DFT results

Compound, Space group, Case, Theory, Remark, Result
brookite TiO2 with 2 Lu for Ti and 1 O vacancy in 8 formula units, -, "lowest arrangement found, stress-free", PBEsol, the same calculation in r2SCAN+rVV10 missed its lab check; the brookite cell is partly reconstructed; these methods wrongly put other TiO2 phases below rutile; the brookite cell's phonons weren't tested, total energy referenced to the rutile polymorph -132.6 meV per formula unit
4H-silicon carbide, P63mc, "(H_{i}–B_{C}) defect complex, 4H polytype, charge -1, spin 1/2, on the quasi-cubic site of C, about Cs symmetry, nucleus: Si with 3 C at 1.89 to 1.91 Å and 1 B at 1.93 Å, 2.9 Å from the atom with the most spin, mean of 2 alike", HSE06, this charge is never the stable one, Voronoi spin population of the atom 0.050 electrons; s-orbital spin population in the atom's PAW sphere 0.002 electrons; PAW-sphere p spin population of the atom 0.009 electrons; d-orbital spin population in the atom's PAW sphere 0.008 electrons
Gd-substituted wurtzite GaN (16.7% cation-site substitution), -, "(0001) film at -1% biaxial strain, one quasi-random Ga40Gd8N48 cell", LDA, not checked against measurements, thickness-mode electromechanical coupling coefficient kt² 3.1 %
shorted metal-ferroelectric-metal structure of Pca2_1 Hf0.5Zr0.5O2(001) with Mo(110) as top and bottom electrodes, -, "6 cation planes thick, ordered alloy, bcc Mo strained to fit the film, abrupt single-domain model, polarization counted from cubic fluorite, planes counted from the interface that the polarization points away from", r2SCAN+rVV10, not checked against measurements, average Bader charge of the cations in cation plane 1 2.45 e; average Bader charge of the cations in cation plane 2 2.67 e; average Bader charge of the cations in cation plane 3 2.67 e; average Bader charge of the cations in cation plane 4 2.67 e; average Bader charge of the cations in cation plane 5 2.66 e; average Bader charge of the cations in cation plane 6 2.27 e
CH3N(CH)CH2CH2N(CH3)CH3 on Al/Co-terminated CoAl(110), -, -, rev-vdW-DF2, "this method missed its lab check; some starts fell apart, so it may be short-lived", formation energy w.r.t. CH4(g) + NH3(g) + H2(g) 4.97 eV
wet-etch step in which aqueous OH⁻ breaks the Si-Sn bond of the SiGeSn cluster model SiH3-SnH3, -, "3 further explicit waters, etchant at 1 mol/L, an alternative to the lowest path found, direct path with no adduct", DLPNO-CCSD(T)/CBS//B3LYP-D4 plus ωB97M-V/SMD solvation, this method missed its lab check; a structure keeps a stray imaginary mode, "free energy of activation ΔG_act (25 °C, max. rise from reactants or any prior minimum) 60.0 kJ mol⁻¹"
amorphous In-Ga-Zn-O (In:Ga:Zn = 3:1:1), -, "In atom (neighbours O at 2.10, 2.18, 2.20 and 2.21 Å; nearest metal In at 3.09 Å; 1.87 Å from the defect) with the most spin in its sphere at an O vacancy (charge +1; the missing O was bonded to 3 In; nearest metals In at 1.9 Å, In at 2.1 Å, In at 2.7 Å, Zn at 3.2 Å and In at 3.6 Å)", r²SCAN, not checked against measurements; a learned potential made the glass; this method's Ga and In couplings were 30 to 70% too small in two measured radicals; the isotropic part lacks core polarization; this form is never the stable one in HSE06, isotropic part of the ¹¹⁵In hyperfine tensor 2067 MHz; smallest-magnitude principal value of the ¹¹⁵In hyperfine tensor 1992 MHz; ¹¹⁵In hyperfine interaction along the principal axis of second-strongest coupling 1993 MHz; largest-magnitude principal value of the ¹¹⁵In hyperfine tensor 2217 MHz
bare Cu(111) surface, -, "reaction C3H7Cl2Si* + H2O → C3H8Cl2Si + OH* at a full inhibitor layer of trichloro(propyl)silane (bound by Si(nPr)Cl3 → SiC3H7Cl2* + Cl*; 2.0 per nm²), 1.48 nm² cell", optB88-vdW//r2SCAN+rVV10, r2SCAN+rVV10 missed its lab check on layers' densities and losses; includes a rearrangement of the surface, activation energy Ea referenced to the adsorbed state 1.24 eV